Simulation summary

crystal  space group  case  functional  remark  result
orthorhombic LaPt3Al2  Cmcm  neutral missing La atom, 24-atom cell  HSE06  -  density of states within about 0.4 eV of the Fermi level 0.314 states/eV per atom
rhombohedral BaBiO3  R-3  Co substituting for Bi (site 2 of 2), 1 in 6  GGA-PBEsol  doubtful: the moment doesn't fit the electron count, so bands are partly filled on this k-mesh  density of states within about 0.4 eV of the Fermi level 0.228 states/eV per atom; spin polarisation near the Fermi level -55.74 %; net spin moment of the cell 1.542 μB; largest spin moment on one atom 1.152 μB
monoclinic LiRuO3  C2/m  -  r²SCAN  -  density of states within about 0.4 eV of the Fermi level 0.444 states/eV per atom
tetragonal BaMgZnGa2  I-4m2  Al substitutional on Ga, 25% Al  HSE06  -  density of states within about 0.4 eV of the Fermi level 0.385 states/eV per atom
tetragonal Sr2Pd3InSn4  P-4m2  neutral In self-interstitial, 30-atom cell  GGA-PBEsol  -  density of states within about 0.4 eV of the Fermi level 0.362 states/eV per atom
cubic PtIn2  Fm-3m  vanadium substitutional on Pt, 1 in 8  r²SCAN  -  density of states within about 0.4 eV of the Fermi level 0.418 states/eV per atom; spin polarisation near the Fermi level -0.28 %; net spin moment of the cell 2.802 μB; largest spin moment on one atom 2.643 μB
tetragonal Mn2Al  I4/mmm  Mg substitutional on Mn, 1 in 18  LDA  doubtful: the average over energy may be far from the value at the Fermi level itself, and can even change the other way  density of states within about 0.4 eV of the Fermi level 0.907 states/eV per atom
tetragonal SrNb5O8  P4/m  -  r2SCAN+SOC  -  density of states within about 0.4 eV of the Fermi level 0.166 states/eV per atom
monoclinic WB (tungsten monoboride)  C2/c  Pt substitutional on W, 1 in 14  r²SCAN  -  density of states within about 0.4 eV of the Fermi level 0.354 states/eV per atom
tetragonal MnAu4Al2  I4/mmm  -  HSE06  -  density of states within about 0.4 eV of the Fermi level 0.297 states/eV per atom; largest spin moment on one atom 4.289 μB
tetragonal SrAuCuGe2  I-4m2  -  r2SCAN+SOC  -  density of states within about 0.4 eV of the Fermi level 0.315 states/eV per atom
hexagonal V5BGe3  P6_3/mcm  -  WC  -  density of states within about 0.4 eV of the Fermi level 0.744 states/eV per atom
V3Mo5N8  P-6m2  -  r²SCAN  -  density of states within about 0.4 eV of the Fermi level 0.409 states/eV per atom
RhPdO2 delafossite  -  -  HSE06  -  density of states within about 0.4 eV of the Fermi level 0.099 states/eV per atom
TiRuP  P31m  S substituting for P (next to 6 Ru and 3 Ti), 1 in 9  MS0  -  density of states within about 0.4 eV of the Fermi level 0.555 states/eV per atom
Ba2S  P4/nmm  neutral N interstitial, 24-atom cell  HSE06  -  density of states within about 0.4 eV of the Fermi level 0.587 states/eV per atom
orthorhombic Ca2PtAu  Amm2  Na substitutional on Ca (next to 4 Au and 3 Pt), 1 in 12  HSE06  -  density of states within about 0.4 eV of the Fermi level 0.299 states/eV per atom
tetragonal La2AuAl7  P4mm  Pb substitutional on Al (site 2 of 5), 1 in 28  r²SCAN  -  density of states within about 0.4 eV of the Fermi level 0.381 states/eV per atom
orthorhombic Au6Cu5  Immm  -  r²SCAN  -  density of states within about 0.4 eV of the Fermi level 0.276 states/eV per atom
tetragonal MoPt9In2  P4/mmm  neutral missing Pt atom (site 3 of 4), 24-atom cell  HSE06  -  density of states within about 0.4 eV of the Fermi level 0.431 states/eV per atom
monoclinic ordered Sn0.5Ge0.4Si0.1  Cm  Sb substitutional on Sn (site 5 of 5), 10% Sb  HSE12s  -  density of states within about 0.4 eV of the Fermi level 0.232 states/eV per atom
Sc2HfIr2  P-3m1  neutral Hf-on-Ir antisite, 45-atom cell  N12  -  density of states within about 0.4 eV of the Fermi level 0.694 states/eV per atom
Co6Pd  R-3m  -  optPBE-vdW  -  density of states within about 0.4 eV of the Fermi level 1.143 states/eV per atom; spin polarisation near the Fermi level -66.55 %; largest spin moment on one atom 1.718 μB
hexagonal SrAuSi  P6_3/mmc  -  HSE06  doubtful  density of states within about 0.4 eV of the Fermi level 0.487 states/eV per atom
tetragonal La2CuIn7  P4mm  -  HSE12s  -  density of states within about 0.4 eV of the Fermi level 0.323 states/eV per atom
Mg2Ni3As  R-3m  Zn substituting for Ni, 1 in 12  r2SCAN+rVV10  -  density of states within about 0.4 eV of the Fermi level 0.467 states/eV per atom
B2 YbZn  Pm-3m  -  HSE12s  -  density of states within about 0.4 eV of the Fermi level 0.501 states/eV per atom
trigonal ZrMoCN  P3  neutral Mo-on-Zr antisite defect (3-fold site), 36-atom cell  GGA-PBEsol  -  density of states within about 0.4 eV of the Fermi level 0.404 states/eV per atom
TiSi2  P3212  Re substituting for Ti, 1 in 9  GGA-PBEsol  -  density of states within about 0.4 eV of the Fermi level 0.347 states/eV per atom
cubic Ca8PN4  F-43m  -  WC  doubtful: the average over energy may be far from the value at the Fermi level itself, and can even change the other way  density of states within about 0.4 eV of the Fermi level 0.196 states/eV per atom
tetragonal PtPdNi2Si2  P4mm  -  r²SCAN  -  density of states within about 0.4 eV of the Fermi level 0.178 states/eV per atom; shear modulus (Hill average) 79.07 GPa; Young's modulus (Hill average) 211.4 GPa; elastic constant C11 277.4 GPa; elastic constant C12 182.5 GPa; elastic constant C13 163.2 GPa
ZrTiNbN3  C2/c  neutral Nb-on-Zr antisite, 36-atom cell  HSE06  -  density of states within about 0.4 eV of the Fermi level 0.314 states/eV per atom